ordered IrBiSe$_{0.25}$S$_{0.75}$ in R3 / HSE06 / highest zone-centre vibration of the computed cell 335.5 cm⁻¹ / energy of mixing from IrBiSe and IrBiS in the P213 structure 8.013 meV/atom